* a-Si4O5N2, one N2 molecule, at one cell's bottleneck, in a ring of 6 Si, 3 N and 3 O atoms, centred 2.06 Å from the nearest atom of the undisturbed glass, closest contact N to N 2.38 Å: transition-state theory on r²SCAN+rVV10 (remark: not checked against measurements; a learned potential made the glass; uncertain by an order of magnitude or more; a real film may be far more permeable) log10(P in mol/m/s/Pa) for the given cell, dilute-gas regime, 25 °C -61.6, log10(P in mol/m/s/Pa) for the given cell, dilute-gas regime, 200 °C -44.7, log10(P in mol/m/s/Pa) for the given cell, dilute-gas regime, 400 °C -36.0, log10(P in mol/m/s/Pa) for the given cell, dilute-gas regime, 900 °C -27.2
* amorphous SiCN:H dielectric whose H atomic fraction is 39% (represented by Si36N22C28H54), one CO2 molecule, at one cell's bottleneck, in a ring of 12 Si, 5 C and 7 N atoms, centred 1.79 Å from the nearest atom of the undisturbed glass, closest contact O to H 1.99 Å: transition-state theory on r²SCAN+rVV10 (remark: not checked against measurements; the glass is a bond-switching model; for the intact gas, which may also react with the glass; uncertain by an order of magnitude or more; a real film may be far more permeable) log10(P in mol/m/s/Pa) for the given cell, dilute-gas regime, 200 °C -28.6, log10(P in mol/m/s/Pa) for the given cell, dilute-gas regime, 400 °C -24.8
* organosilicate glass (SiCOH) with CH2 as a quarter of its bridges (modelled as Si32C16O48H32), one triplet O2 molecule, at one cell's bottleneck, in a ring of 8 Si, 2 C and 6 O atoms, centred 2.11 Å from the nearest atom of the undisturbed glass, closest contact O to H 2.23 Å: transition-state theory on r²SCAN+rVV10 (remark: not checked against measurements; the glass is a bond-switching model; the search can miss sites where the gas takes an electron or reacts; uncertain by an order of magnitude or more; a real film may be far more permeable) log10(P in mol/m/s/Pa) for the given cell, dilute-gas regime, 25 °C -25.8, log10(P in mol/m/s/Pa) for the given cell, dilute-gas regime, 200 °C -22.0, log10(P in mol/m/s/Pa) for the given cell, dilute-gas regime, 400 °C -20.0
* normal-density amorphous SiO2 generated by bond switching, one NH3 molecule: transition-state theory on rev-vdW-DF2 on r²SCAN+rVV10 geometries (remark: not checked against measurements; the glass is a bond-switching model; uncertain by an order of magnitude or more; a real film may be far more permeable; in some cells a lower path may be missing) log10 permeability in mol/(m s Pa) at 200 °C (dilute-gas limit, median of 5 cells) -21.4, log10 permeability in mol/(m s Pa) at 400 °C (dilute-gas limit, median of 5 cells) -19.9, log10 permeability in mol/(m s Pa) at 900 °C (dilute-gas limit, median of 5 cells) -18.1
* carbon-doped oxide (SiCOH) with two CH3 for every three Si (amorphous Si27C18O45H54 model), one Xe atom: transition-state theory on PBE0-D3(BJ) on r²SCAN+rVV10 geometries (remark: not checked against measurements; the glass is a bond-switching model; uncertain by an order of magnitude or more; a real film may be far more permeable; in some cells the top is approximate, as no saddle converged, or one of the path's saddles is unconfirmed, so the barrier may be too low, or a lower path may be missing) log10 permeability in mol/(m s Pa) at 25 °C (dilute-gas limit, median of 5 cells) -20.9, log10 permeability in mol/(m s Pa) at 200 °C (dilute-gas limit, median of 5 cells) -18.4, log10 permeability in mol/(m s Pa) at 400 °C (dilute-gas limit, median of 5 cells) -17.1
* Si28B6P4O75 glass (a borophosphosilicate with Si, B and P in the atomic proportions 14:3:2), one NH3 molecule, at one cell's bottleneck, in a ring of 8 Si, 3 B, 1 P and 12 O atoms, centred 2.08 Å from the nearest atom of the undisturbed glass, closest contact H to O 1.91 Å: transition-state theory on r²SCAN+rVV10 (remark: not checked against measurements; the glass is a bond-switching model; a lower path may be missing; uncertain by an order of magnitude or more; a real film may be far more permeable) log10(P in mol/m/s/Pa) for the given cell, dilute-gas regime, 200 °C -23.0, log10(P in mol/m/s/Pa) for the given cell, dilute-gas regime, 400 °C -20.9, log10(P in mol/m/s/Pa) for the given cell, dilute-gas regime, 900 °C -18.7
* amorphous Si42C10O64 cell representing H-free SiOC with 9 at.% C, one HCl molecule, at one cell's bottleneck, in a ring of 10 Si, 1 C and 9 O atoms, centred 2.32 Å from the nearest atom of the undisturbed glass, closest contact H to O 1.65 Å: transition-state theory on r²SCAN+rVV10 (remark: not checked against measurements; the glass is a bond-switching model; for the intact gas, which may also react with the glass; the top is approximate, as no saddle converged; uncertain by an order of magnitude or more; a real film may be far more permeable) log10(P in mol/m/s/Pa) for the given cell, dilute-gas regime, 200 °C -23.2, log10(P in mol/m/s/Pa) for the given cell, dilute-gas regime, 400 °C -21.0, log10(P in mol/m/s/Pa) for the given cell, dilute-gas regime, 900 °C -18.7
* FSG dielectric (SiOF) with [F] = 7 at.% (Si36F8O68), one HF molecule, at one cell's bottleneck, in a ring of 7 Si and 7 O atoms, centred 2.06 Å from the nearest atom of the undisturbed glass, closest contact H to O 1.77 Å: transition-state theory on r²SCAN+rVV10 (remark: not checked against measurements; the glass is a bond-switching model; uncertain by an order of magnitude or more; a real film may be far more permeable) log10(P in mol/m/s/Pa) for the given cell, dilute-gas regime, 200 °C -15.0, log10(P in mol/m/s/Pa) for the given cell, dilute-gas regime, 400 °C -14.9, log10(P in mol/m/s/Pa) for the given cell, dilute-gas regime, 900 °C -14.7
* hydrogenated a-Si containing 10 atomic percent hydrogen (represented by H12Si108), one H2O molecule, at one cell's bottleneck, in a ring of 10 Si atoms, centred 1.96 Å from the nearest atom of the undisturbed glass, closest contact O to Si 1.94 Å: transition-state theory on r²SCAN+rVV10 (remark: not checked against measurements; a learned potential made the glass; bonds of the glass change; may hold only below about 10^4 Pa; for the intact gas, which may also react with the glass; the gas is partly an ion, which semilocal DFT favours; a lower path may be missing; uncertain by an order of magnitude or more; a real film may be far more permeable) log10(P in mol/m/s/Pa) for the given cell, dilute-gas regime, 25 °C -60.0
* SiBCN glass (H atomic fraction 8%, model stoichiometry Si28B24N54C8H10), one HF molecule: transition-state theory on PBE0-D3(BJ) on r²SCAN+rVV10 geometries (remark: not checked against measurements; the glass is a bond-switching model; for the intact gas, which may also react with the glass; may be too low, as a cell with no path isn't counted; uncertain by an order of magnitude or more; a real film may be far more permeable; in some cells the gas reacts beyond the saddle) log10 permeability in mol/(m s Pa) at 200 °C (dilute-gas limit, median of 3 cells) -14.1, log10 permeability in mol/(m s Pa) at 400 °C (dilute-gas limit, median of 3 cells) -14.2
* SiOCN glass (H atomic fraction 11%, model stoichiometry Si40O40N18C10H14), one Kr atom: transition-state theory on PBE0-D3(BJ) on r²SCAN+rVV10 geometries (remark: not checked against measurements; the glass is a bond-switching model; may hold only below about 10^4 Pa; uncertain by an order of magnitude or more; a real film may be far more permeable) log10 permeability in mol/(m s Pa) at 25 °C (dilute-gas limit, median of 5 cells) -38.5
* C96H54 model of a-C:H at 36 at% H, one CO2 molecule, at one cell's bottleneck, in a ring of 21 C atoms, centred 1.52 Å from the nearest atom of the undisturbed glass, closest contact O to H 1.83 Å: transition-state theory on r²SCAN+rVV10 (remark: not checked against measurements; the glass is a bond-switching model; may hold only below about 10^4 Pa; for the intact gas, which may also react with the glass; uncertain by an order of magnitude or more; a real film may be far more permeable) log10(P in mol/m/s/Pa) for the given cell, dilute-gas regime, 25 °C -49.9
* amorphous hydrogenated silicon carbide (a-SiC:H) containing 42 at.% hydrogen (Si40C44H60 model), one CO2 molecule, at one cell's bottleneck, centred 1.48 Å from the nearest atom of the undisturbed glass, closest contact C to H 2.00 Å: transition-state theory on r²SCAN+rVV10 (remark: not checked against measurements; the glass is a bond-switching model; for the intact gas, which may also react with the glass; uncertain by an order of magnitude or more; a real film may be far more permeable) log10(P in mol/m/s/Pa) for the given cell, dilute-gas regime, 25 °C -30.7, log10(P in mol/m/s/Pa) for the given cell, dilute-gas regime, 200 °C -25.2, log10(P in mol/m/s/Pa) for the given cell, dilute-gas regime, 400 °C -22.4